DFT results

We ran transition-state theory on ωB97M-V//PBE0-D3(BJ) on the gas-phase reaction TaH5 + H2S → TaH4(SH) + H2 (remark: not checked against measurements; the reactants first form a complex; the barrier from the reactants' complex may be much higher) and found that its log10 of the rate per molecule in s⁻¹ under 100 Pa of the co-reactant (200 °C) is 3.1, its log10 of the rate per molecule in s⁻¹ under 100 Pa of the co-reactant (300 °C) is 3.1 and its log10 of the rate per molecule in s⁻¹ under 100 Pa of the co-reactant (400 °C) is 3.1.

We ran B3LYP-D4/C-PCM on the second transition state in the aqueous cleavage of the Si-C bond of Si(OH)3-CH2SiH3 (a cluster model of SiC or SiCO) by HF (1 further explicit water, etchant at 1 mol/L, dissociative path; at this point: Si-F forms and 2 H transfers) and found that its Si-C distance (bond to the leaving group) is 3.758 Å, its magnitude of the imaginary frequency is 112 cm-1, its Si-F distance (forming bond) is 2.648 Å and its angle between the forming bond and the bond to the leaving group is 135 degrees.

When gaseous Ru(PhEt)(dmbd) (name: (2,3-dimethylbutadiene)(ethylbenzene)ruthenium) is calculated with ωB97M-V//ωB97X-D3(BJ), the Ru 4d share of the orbital emptied by vertical ionization is 50 %, the C 2p share of the orbital emptied by vertical ionization is 42 %, the H 1s share of the orbital emptied by vertical ionization is 5 % and the root-mean-square radius of the orbital emptied by vertical ionization is 1.8 Å.

When a surface O atom (bonded to 3 Hf, and to Hf of the adsorbate; 1.2 Å below the adsorbate-free surface's top heavy atom) beside the adsorbed product of the step O-H* + Hf(MeCp)2Me(OMe) → O-Hf(MeCp)Me(OMe)* + MeCpH on hydroxylated monoclinic HfO2(-111) surface (2.3 terminal OH/nm², 2.3 bridging OH/nm²) (adsorbed at an areal density of 0.76/nm²) is calculated with PBEsol ΔSCF on r2SCAN+rVV10 geometries (remark: its lab check passed, but had no case like this; the product may have lower forms), the core-level O 1s binding energy (from the vacuum level of the adsorbate-free surface, calibrated to one measured line) is 535.33 eV and the core-level O 1s binding-energy shift (relative to the substrate's own line) is -0.02 eV.

When diffusion of the Zr_Pt-V_Pt complex in face-centered cubic Pt (path: the lowest for long-range travel) is calculated with DFT (PBEsol), the migration barrier is 1.49 eV.

When the Al(CH3)Cl2* fragmentation step giving AlCl2* + CH3* on an Ni(111) slab is calculated with harmonic transition-state theory on rev-vdW-DF2 (remark: this method missed its lab check on barriers; no saddle, as the path falls straight to the products), the log10 of the backward rate constant in s⁻¹ (300 °C, per site at unit coverages) is 9.6 and the log10 of the reaction probability per collision from the gas (300 °C) is 0.0.

When an isolated system of one neutral sodium atom and one neutral titanium atom (lowest electronic state found, unrestricted calculation) is calculated with scalar-relativistic Hartree-Fock (remark: unlike r2SCAN's), the net number of unpaired spins (0.6 Å apart) is 3, the net number of unpaired spins (0.7 Å apart) is 3, the net number of unpaired spins (0.8 Å apart) is 5 and the net number of unpaired spins (0.9 Å apart) is 5.

We ran PBEsol on r2SCAN geometries on migration of the Ni interstitial in TaN (space group P-6m2) (remark: not checked against measurements) and found that its migration barrier (within the (001) plane) is 4.29 eV, its upper bound on the migration barrier (in all three dimensions) is 4.77 eV and its solution energy at the highest saddle (against bulk Ni) is 10.59 eV.

When the etch step (*Si)2(*SiH)GeH + HCl(g) → (*Si)2GeHCl + *SiH2 (HCl breaking the Ge-Si dimer bond; Ge in place of the reacting Si atom) on (2×1) Si(100) with H on every dimer atom, one each (1.18 nm² supercell) is calculated with r2SCAN+rVV10, the length of the new Ge-Cl bond in the product is 2.18 Å and the length of the new Si-H bond in the product is 1.48 Å.

We ran r2SCAN+rVV10//rev-vdW-DF2 on CH3C(CH2)C(CH2)CH2 adsorbed on Al-terminated RuAl(100) (remark: the same calculation in rev-vdW-DF2 missed its lab check) and found that its formation energy (against CH4(g) and H2(g)) is 5.21 eV.

We ran detailed balance with unit sticking on optB88-vdW//rev-vdW-DF2 on H2 adsorbed on C49 TiSi2(021) with Si termination (a < c < b setting) (remark: the same calculation in rev-vdW-DF2 missed its lab check on binding energies) and found that its log10 of the desorption rate constant in s⁻¹ (200 °C) is 11.0, its log10 of the desorption rate constant in s⁻¹ (300 °C) is 10.9 and its log10 of the desorption rate constant in s⁻¹ (400 °C) is 10.9.

When an O atom (bonded to 2 Ga and 1 Zn; 2.70 Å from the defect) at interstitial H (charge -1; as a hydroxyl; nearest metals Ga at 2.4 Å, In at 2.6 Å, Ga at 2.7 Å, Ga at 2.9 Å and Zn at 3.1 Å) in amorphous InGaZnO4 (cooled at 3 K/ps) is calculated with r2SCAN meta-GGA (remark: not checked against measurements; a learned potential made the glass; metals trap two of the electrons, and in HSE06 such forms are almost never as stable as charge +1; without the cell's charged background, about 0.2 eV higher per unit of positive charge; with the core hole its sign may differ), the initial-state O 1s binding-energy shift (relative to its element's mean in the defect-free film) is -0.76 eV and the initial-state O 1s binding-energy shift (relative to the same atom without the defect) is -0.37 eV.